Calculated properties

crystal	space group	system	theory	remark	result
BaRuCoO5	C2/c	-	WC	doubtful: it includes the strain energy of another functional's geometry	formation enthalpy -1.58 eV/atom
MgScPt	Pnma	(001) surface, 12.4 Å film	HSE06 hybrid DFT	-	calculated bandgap energy 0.00 eV
Mo4Cr3	I4/mmm	-	optB88-vdW	-	D(E) averaged from about 0.4 eV below to about 0.4 eV above EF 0.863 states/eV per atom
Hf4AlP	P4/mcc	(101) facet, 8.2 Å slab	HSE06 hybrid DFT	-	WF 3.52 eV
monoclinic Lu2O3	C2/m	neutral Li interstitial, 30-atom cell, Lu-rich	HSE06 hybrid DFT	doubtful: it includes the strain energy of another functional's geometry	ΔEf 2.58 eV
Ca2Cu4Ga3Si	P-4m2	Au substituting for Cu (site 1 of 3), 25% Au	r2SCAN meta-GGA	doubtful	D(E) averaged from about 0.4 eV below to about 0.4 eV above EF 0.374 states/eV per atom
CoNiCuSi	F-43m	neutral Ni antisite on the Co site, 32-atom cell, chemical potentials of the pure elements	HSE06 hybrid DFT	doubtful: it includes the strain energy of another functional's geometry	ΔEf -0.27 eV
BaMg2PNO8	P3	-	DFT (PBEsol)	doubtful: the cell and its end members may not have kept one structure	formation energy referenced to the P-3 phases of BaMg2P2O8 and BaMg2N2O8 16.43 meV/atom
TiMo2NbTe3Se5	Pm	-	r2SCAN+rVV10	-	D(E) averaged from about 0.4 eV below to about 0.4 eV above EF 0.611 states/eV per atom; formation energy referenced to the Pmm2 phases of TiMo2NbSe8 and TiMo2NbTe8 15.57 meV/atom
Sr2Cu3InSn4	P-4m2	Li at the Cu position (5-fold site), substituted fraction x = 1/12	SOGGA11	doubtful: it includes the strain energy of another functional's geometry	ΔE_sub -0.65 eV
LiCa2NTe	P4/mmm	Co substituting for Li, 1 in 6	DFT (PBEsol)	-	total spin moment ms of the cell 2.078 μB; highest spin magnetic moment among all atomic sites 1.691 μB
CaRhAsF	P4/nmm	neutral F vacancy, 32-atom cell	HSE06 hybrid DFT	-	D(E) averaged from about 0.4 eV below to about 0.4 eV above EF 0.342 states/eV per atom
AuCu5	Cmmm	(100) facet, 9.2 Å slab	r2SCAN meta-GGA	-	γ_surf 1.62 J/m²
Y3Ir2AgIn3	P-62m	(10-10) surface, 6.6 Å film	DFT (PBEsol)	doubtful	D(E) averaged from about 0.2 eV below to about 0.2 eV above EF 0.804 states/eV per atom
GaPSSe3	P1	neutral P vacancy, supercell of 36 atoms	B1WC	-	calculated largest Eg near the Fermi energy 1.226 eV; calculated electronic gap between occupied and empty levels 1.050 eV; total spin moment ms of the cell 1 μB; highest spin magnetic moment among all atomic sites 0.251 μB
Mg8Rh2Au	C2/m	(001) facet, 18.5 Å slab	DFT-LDA	-	D(E) averaged from about 0.2 eV below to about 0.2 eV above EF 0.425 states/eV per atom